Compound	Symmetry	Case	Theory	Remark	Result	lab value
Heusler TaRu2Al	-	constrained to the MoRu2Al lattice	DFT-PBE	-	calculated band gap 0.00 eV	-
monoclinic Zn4CuGaO6	P2/m	-	SevenNet-l3i5 (machine-learned potential)	-	cell volume per atom 10.4 Å³/atom	-
fluorite-type PtGa2	-	-	DFT-PBEsol	-	D(E) averaged from about 0.2 eV below to about 0.2 eV above EF 0.419 states/eV per atom; average electron speed at the Fermi level 9.752 10⁵ m/s	-
orthorhombic LiFePO4	Fdd2	-	DFT-PBE	-	density ρ 3.521 g cm⁻³; mean NN distance 1.702 angstrom; lattice constant a 5.661 angstrom; cell parameter along the b axis 11.25 angstrom; c 9.343 angstrom; d_min(Fe–any atom) 2.031 angstrom	LiFePO4 (olivine, Pnma): density = 3.6 g/cm³ (theoretical density)
WCoGe	P-62m	-3% biaxial strain in the (10-10) plane, other dimensions held	DFT-PBEsol	-	net magnetic moment μ 0.00 μB per atom	-
monoclinic ScGaAl6N8	C2/m	+1.5% (100) biaxial strain, out-of-plane dimension fixed	PET-OMat-S (machine-learned potential)	-	energy difference ΔE with respect to the unstrained lattice 6.357 meV/atom; average in-plane normal stress (+ tensile, − compressive) 7.144 GPa	-
monoclinic GdBrCl2	Pm	constrained to the LaBrCl2 lattice	DFT-PBEsol	-	harmonic average of the effective mass of holes over crystal directions 1.964 m₀; highest spin moment of any atom 6.789 μ_B	-
trigonal Au4NiAgSn6	P3m1	-	PET-OMat-S (machine-learned potential)	-	elastic constant C44 26.02 GPa; ν (Hill average) 0.369; polycrystalline longitudinal sound velocity 3.085 km/s; S-wave velocity of the polycrystalline material 1.405 km/s; Debye temperature ΘD from the average sound velocity 166.5 K	-
rutile HfO2	P42/mnm	-	DFT-r2SCAN	-	lowest optical-branch frequency at the BZ center (negative for an imaginary mode) 100.4 cm⁻¹	-
WMoSe4	P-6m2	+1.5% biaxial strain in the (0001) plane	PET-OMat-S+D3(BJ) (machine-learned potential)	without LO-TO splitting	highest-frequency Γ mode without LO–TO splitting 342 cm⁻¹	-
orthorhombic Cd6S3SeTe2	Pmm2	-	Stillinger-Weber (force field)	-	cell volume per atom 28.1 Å³/atom	-
rhombohedral MgSnN2	R3m	constrained to the MgGeN2 lattice	DFT-PBE	-	mean NN distance 1.971 angstrom; first-shell ⟨d⟩ at the Sn site 1.949 angstrom	-
orthorhombic TiSnSe4	Imma	under biaxial strain of -1.5% in the (001) plane	DFT-PBEsol	-	D(E) averaged from about 0.4 eV below to about 0.4 eV above EF 0.359 states/eV per atom; energy difference ΔE with respect to the unstrained lattice 2.932 meV/atom; average in-plane normal stress (+ tensile, − compressive) -1.210 GPa	-
trigonal Ga2AlP2As	P3m1	6 GPa	AM05	-	calculated band gap 1.41 eV	-
rhombohedral Y2ZnP2Br2	R3m	-	DFT (LDA)	-	calculated band gap 0.00 eV	-
GeS	-	nanosheet, ΔL/L0 = +2.4% along the in-plane direction orthogonal to a shortest lattice vector, other dimensions clamped	PET-OMAD-S (machine-learned potential)	without LO-TO splitting	highest-frequency Γ mode without LO–TO splitting 336 cm⁻¹	-